Computed values

r²SCAN gives Cr substituting for Mn in MnFe3N4 (I-42m) (1 in 4) a DOS spin polarization near E<sub>F</sub> of -3.51 %.
GGA-PBEsol predicts that Cu2HgGeS2Te2 (Fmm2) has a bulk modulus of 63 GPa.
GGA-PBEsol predicts that a neutral Pd vacancy in Pd6AuSn12 (R-3) (38-atom cell, from the pure elements) (remark: doubtful) has a ΔE<sub>f</sub> of 1.40 eV.
GFN1-xTB (tight binding) predicts that the point defect Rh<sub>i</sub><sup>×</sup> in face-centered cubic rhodium metal (vs. pure elements, 27 atoms/cell) has a ΔE<sub>f</sub> of 5.08 eV.
OFR2 predicts that a neutral Pt-on-Zr antisite in MgZr2Pt2 (P4/mbm) (30-atom cell) has a density of states within about 0.4 eV of the Fermi energy of 0.665 states/eV per atom.
v2-sregTM predicts that Ti<sub>5</sub>TaAl<sub>6</sub> (Cmmm) has a density of states within about 0.4 eV of the Fermi energy of 0.766 states/eV per atom.
GGA-PBEsol predicts that Y3CuO (Cmcm) has a volume of 19.6 Å3/atom.
PET-MAD-S 1.6 (machine-learned potential) gives ZrW<sub>4</sub>Mo<sub>5</sub> (P4/mmm) a formation enthalpy of -0.01 eV/atom.
r²SCAN gives the point defect Fe<sub>Co</sub> (11-fold site) in CaCo<sub>6</sub>As<sub>4</sub> (P-6m2) (sublattice concentration 1/18) an a-axis lattice constant of 6.800 Å, a c of 3.701 Å, an average distance from the dopant site to its 11 nearest neighbors of 2.634 Å and a lattice volume change on a per-atom basis of 3.722 %.
r²SCAN predicts that the point defect v<sub>Al</sub><sup>×</sup> in Nb<sub>8</sub>Al (Fmmm) (36-atom supercell) has a density of states within about 0.4 eV of the Fermi energy of 1.070 states/eV per atom.
LDA gives a (100) film of Hf2In5 (about 10 Å thick) a workfunction of 4.04 eV.
r²SCAN gives the point defect Nb<sub>Ca</sub> in sodalite-type tetracalcium trialuminate (sublattice concentration 1/8) (remark: doubtful) a maximum local spin moment of 1.218 μB.
GGA-PBEsol predicts that GaPbIO<sub>6</sub> (P312) (remark: without LO-TO splitting) has a highest-frequency Γ mode without LO–TO splitting of 665 cm-1.
r²SCAN predicts that Al substituting for Sn (site 3 of 3) in Sn3Ge5 (Cm) (1 in 12) has an a-axis lattice constant of 15.79 Å, a b-axis length of 4.207 Å, a c of 7.298 Å, an average distance from the dopant site to its 4 nearest neighbors of 2.547 Å and a lattice volume change on a per-atom basis of -1.405 %.
r²SCAN predicts that Y<sub>2</sub>Ni<sub>2</sub>AlGa<sub>3</sub> (Cm) has an average distance between Ga and its 4 nearest neighbours of 2.508 Å and an average distance between Al and its 4 nearest neighbours of 2.491 Å.
GGA-PBEsol gives a (001)-oriented slab of Pd<sub>3</sub>AuSn (slab thickness of about 9 Å, indexed in the ordered cell, Sn atoms nearest the surface replaced with In) a nearest-neighbor distance averaged over all atoms of 2.724 Å, an out-of-plane distance between the outermost atoms of 7.037 Å and a distance from a substituent to the closest unsubstituted atom of the slab of 2.760 Å.
GGA-PBEsol gives the point defect Te<sub>Se</sub> in Ni<sub>3</sub>Bi<sub>2</sub>Se<sub>2</sub> (I2<sub>1</sub>3) (sublattice concentration 1/8) a density of states within about 0.4 eV of the Fermi energy of 0.394 states/eV per atom.
GGA-PBEsol predicts that MgCdZn<sub>2</sub>Te<sub>4</sub> (Fmm2) has a volume of 30.6 Å3/atom.
HSE predicts that Au substituting for Cu (7-fold site) in SrHfCu4Al2 (P-6m2) (1 in 16) has a substitutional energy of -0.77 eV.
GGA-PBEsol gives the (110) surface of Fe4CoPt2Ni (P4mm) (5.7 Å film) (remark: doubtful) a DOS spin polarization near E<sub>F</sub> of -55.65 %.
r²SCAN gives the (100) surface plane of La<sub>3</sub>Pt<sub>3</sub>Ni (Imm2) (10.1 Å thick) a nearest-neighbor distance averaged over all atoms of 2.724 Å, a z<sub>max</sub> − z<sub>min</sub> of the slab's atomic positions of 8.353 Å and a separation of the closest pair of atoms of 2.372 Å.
SevenNet-l3i5 (machine-learned potential) predicts that the point defect Ca<sub>Zn</sub> in wurtzite zinc sulphide (sublattice concentration 1/18) has a substitutional energy of -1.71 eV.
GGA-PBEsol gives the point defect v<sub>C</sub><sup>×</sup> (next to 4 Hf and 2 Ti) in HfTi<sub>4</sub>C<sub>5</sub> (I4/mmm) (50-atom supercell) a density of states within about 0.4 eV of the Fermi energy of 0.174 states/eV per atom.
HSE predicts that AgCdGaTe<sub>3</sub> (Cc) has a volume of 32.4 Å3/atom.
r²SCAN predicts that the point defect Ti<sub>Hf</sub><sup>×</sup> in Hf<sub>2</sub>TiGeO<sub>8</sub> (P2/m) (vs. pure elements, 24 atoms/cell) has a ΔE<sub>f</sub> of 1.22 eV.
GGA-PBEsol predicts that a (010)-oriented slab of Nb<sub>3</sub>WMo<sub>2</sub> (t<sub>film</sub> ≈ 8 Å, surface ∥ parent {100}_tet, Ta replacing the outermost Mo) has a nearest-neighbor distance averaged over all atoms of 2.632 Å, an out-of-plane distance between the outermost atoms of 6.422 Å and a distance from a substituent to the closest unsubstituted atom of the slab of 2.612 Å.
DD-RSH-CAM predicts that Sb substituting for Te (next to 1 Ag and 2 In) in AgIn4AlTe8 (P-42m) (1 in 16) (remark: doubtful) has a total magnetic moment per cell of 1 μB.
HSE gives La2PtAs2 (P63/mmc) (remark: doubtful: it includes the strain energy of another functional's geometry) a formation enthalpy of -1.65 eV/atom.
GGA-PBEsol gives a (110)-oriented slab of LiNi<sub>2</sub>Si (about 10 Å thick, with copper in place of the outermost lithium) a workfunction of 5.07 eV.
LDA predicts that a neutral Rb interstitial in Rb2PdH6 (Fm-3m) (36-atom cell) (remark: doubtful) has a total magnetic moment per cell of 0.000 μB and a maximum local spin moment of 0.000 μB.
HSE predicts that RbLi₂AcBiSb (C2/m, monoclinic) has a calculated energy gap of 1.17 eV.
r²SCAN gives the (11-20) surface plane of MgPt<sub>2</sub>Ga (P6<sub>3</sub>/mmc) (10.6 Å thick) a surface energy σ of 1.34 J/m^2.